Simulation summary

## amorphous SiO2 with 4.1 OH per nm², reaction O-H* + RuO4 → O-RuO3(OH)* at a full inhibitor layer of methanesulfonic acid (bound by MeSO3H + OH* → CH3SO3* + H2O; 3.4 per nm²), less one molecule per cell,, 1.45 nm² cell, gas at 10 Pa
transition-state theory on HSE06-D3(BJ)//r2SCAN+rVV10 results
remark: not checked against measurements; one patch of a glass that a learned potential made; the slab has a lower form; with estimated vibrations
log10 k_fwd (k_fwd in s⁻¹, adsorbed reactant) at 250 °C: -3.0

## amorphous Al2O3 with 7.2 OH per nm², reaction [C5H7O2]* + Hf(NMe2)4 → NMe2* + [C5H7O2]Hf(NMe2)3* (Hf(NMe2)4 = tetrakis(dimethylamido)hafnium) at a full inhibitor layer of acetylacetone (enol) (bound by Hacac + OH* → C5H7O2* + H2O; 3.6 per nm²), 1.11 nm² cell, gas at 10 Pa
transition-state theory on optB88-vdW//r2SCAN+rVV10 results
remark: not checked against measurements; a higher saddle may lie on the way; from a constrained structure, not a true saddle; one patch of a glass that a learned potential made; the slab has a lower form; with estimated vibrations
log10 k_fwd (k_fwd in s⁻¹, adsorbed reactant) at 250 °C: -1.6

## Ru (0001), bare, reaction [C4H9S]* + Ru(EtCp)(NC4H4) → EtCp* + [C4H9S]Ru(NC4H4) (Ru(EtCp)(NC4H4) = (ethylcyclopentadienyl)(pyrrolyl)ruthenium) at a full inhibitor layer of butanethiol (bound by BuSH → C4H9S* + ½ H2; 5.7 per nm²), less one molecule per cell,, 1.57 nm² surface unit cell, gas-phase pressure of 10 Pa
transition-state theory on optB88-vdW//r2SCAN+rVV10 results
remark: not checked against measurements; an inhibitor lifts off the surface, over an unknown barrier; from a constrained structure, not a true saddle; includes a rearrangement of the surface; the top may be a constrained point on the way into the layer; with estimated vibrations
log10 k_fwd (k_fwd in s⁻¹, adsorbed reactant) at 250 °C: -14.2

## W (110), bare, reaction pyrrole → NC4H4* + H* (by N-H scission), 1.13 nm² surface unit cell, gas-phase pressure of 10 Pa
transition-state theory on optB88-vdW//r2SCAN+rVV10 results
remark: r2SCAN+rVV10 missed its lab check on sticking probabilities; with estimated vibrations
log10 k_fwd (k_fwd in s⁻¹, adsorbed reactant) at 250 °C: 4.4

## a-HfO2 with an OH site density of 6.7 sites/nm², reaction O-[C3H9Si]* + Hf(NMe2)4 → O-Hf(NMe2)3* + [C3H9Si]NMe2 (Hf(NMe2)4 = tetrakis(dimethylamido)hafnium) at a full inhibitor layer of chlorotrimethylsilane (bound by SiMe3Cl + H* → SiC3H9* + HCl; 2.5 per nm²), 1.19 nm² surface unit cell, gas-phase pressure of 10 Pa
transition-state theory on optB88-vdW//r2SCAN+rVV10 results
remark: not checked against measurements; an unconfirmed saddle; one patch of a glass that a learned potential made; other bonds change too; with estimated vibrations
log10 k_fwd (k_fwd in s⁻¹, adsorbed reactant) at 250 °C: -10.9

## a-Si3N4 with 4.3 NH2/nm² and 4.3 NH/nm², reaction Ru(tmm)(CO)3 → Ru(tmm)(CO)2* + CO (Ru(tmm)(CO)3 = tricarbonyl(trimethylenemethane)ruthenium) at a full inhibitor layer of butylamine (bound by BuNH2 → C4H11N*; 1.7 per nm²), 1.16 nm² surface unit cell, gas-phase pressure of 10 Pa
transition-state theory on rev-vdW-DF2//r2SCAN+rVV10 results
remark: not checked against measurements; an unconfirmed saddle; its edge-sharing tetrahedra may be unusually reactive; one patch of a glass that a learned potential made; the reference layer relaxed to a lower form; the slab has a lower form; with estimated vibrations
log10 k_fwd (k_fwd in s⁻¹, adsorbed reactant) at 250 °C: -4.3

## bare Cu(111), reaction RuO4 → RuO4* (between the inhibitors) at a full inhibitor layer of 1-hexyne (bound by BuCCH → C6H9* + ½ H2; 6.1 per nm²), 1.48 nm² cell, gas at 10 Pa
transition-state theory on optB88-vdW//r2SCAN+rVV10 results
remark: not checked against measurements; each molecule is taken to wait as the bound ion; from a constrained structure, not a true saddle; the adsorbed precursor is ionized, so this holds only at about one per cell; the inhibitors move aside, over an unknown barrier; the top may be a constrained point on the way into the layer; with estimated vibrations
log10 k_fwd (k_fwd in s⁻¹, adsorbed reactant) at 250 °C: -1.6

## amorphous TiO2 with 4.1 OH per nm², reaction O-H* + Hf(NMe2)4 → O-Hf(NMe2)3* + HNMe2 (Hf(NMe2)4 = tetrakis(dimethylamido)hafnium) at a full inhibitor layer of butylphosphonic acid (bound by BuPO3H2 + OH* → PC4H10O3* + H2O; 3.4 per nm²), 1.46 nm² cell, gas at 10 Pa
transition-state theory on HSE06-D3(BJ)//r2SCAN+rVV10 results
remark: not checked against measurements; from a constrained structure, not a true saddle; one patch of a glass that a learned potential made; with estimated vibrations
log10 k_fwd (k_fwd in s⁻¹, adsorbed reactant) at 250 °C: -53.6

## hydroxylated monoclinic ZrO2(-111), with 4.5 bridging OH per nm², reaction O-H* + Ru(tmm)(CO)3 → O-Ru(CO)3(tmm·H)* (Ru(tmm)(CO)3 = tricarbonyl(trimethylenemethane)ruthenium) at a full inhibitor layer of butanethiol (bound by BuSH + OH* → C4H9S* + H2O; 3.0 per nm²), 1.33 nm² cell, gas at 10 Pa
transition-state theory on ωB97M-V//r2SCAN+rVV10 results
remark: not checked against measurements; with estimated vibrations
log10 k_fwd (k_fwd in s⁻¹, adsorbed reactant) at 250 °C: -0.1

## bare Mo(110), reaction [C4H7O]* + Mo(PhEt)2 → [C4H7O]Mo(PhEt)* + PhEt (Mo(PhEt)2 = bis(ethylbenzene)molybdenum) at a full inhibitor layer of butanal (bound by butanal → C4H7O* + ½ H2; 5.9 per nm²), less one molecule per cell,, 1.54 nm² cell, gas at 10 Pa
transition-state theory on optB88-vdW//r2SCAN+rVV10 results
remark: not checked against measurements; from a constrained structure, not a true saddle; the true top may be higher; with estimated vibrations
log10 k_fwd (k_fwd in s⁻¹, adsorbed reactant) at 250 °C: -14.6

## clean TiN(100) surface, reaction Mo(cht)(CO)3 → C10H7MoO3* + H* (by C-H scission, on the surface's metal atoms; Mo(cht)(CO)3 = tricarbonyl(cycloheptatriene)molybdenum) at a full inhibitor layer of butanal (bound by butanal → C4H7O* + ½ H2; 5.6 per nm²), 1.78 nm² surface unit cell, gas-phase pressure of 10 Pa
transition-state theory on optB88-vdW//r2SCAN+rVV10 results
remark: not checked against measurements; a higher saddle may lie on the way; its electronic state is in doubt; with estimated vibrations
log10 k_fwd (k_fwd in s⁻¹, adsorbed reactant) at 250 °C: -26.0